Calculated properties

Task: estimate the r2SCAN meta-GGA result for K2Li2HfS4 (C2/m) (on the lattice of K2Li2HfSe4).
Answer: shear modulus (Hill average) 15.63 GPa, Young's modulus (Hill average) 37.27 GPa, Poisson's ratio (Hill average) 0.193, longitudinal speed of sound in a polycrystal 3.675 km/s and transverse speed of sound in a polycrystal 2.268 km/s